| formula | method | remark | result |
|---|---|---|---|
| MoZr on top of a-HfO$_{2}$ | DFT (r2SCAN) | a learned potential made the glass | electrode work function (WF) after interface cleavage 3.504 eV; rigid work of separation 3.089 J/m^2 |
| crystalline V$_{3}$WN$_{4}$ on top of a-HfO$_{2}$, interfacial oxygen 2 nm⁻² | DFT (r2SCAN) | a learned potential made the glass | electrode work function (WF) after interface cleavage 4.842 eV; rigid work of separation 2.977 J/m^2 |
| crystalline NbTaC$_{2}$ on top of a-ZrO$_{2}$, interfacial oxygen 7 nm⁻² | DFT (r2SCAN) | a learned potential made the glass | electrode work function (WF) after interface cleavage 5.491 eV |
| CaTi on amorphous HfO2 | DFT (r2SCAN) | a learned potential made the glass | electrode work function (WF) after interface cleavage 2.845 eV; rigid work of separation 3.063 J/m^2 |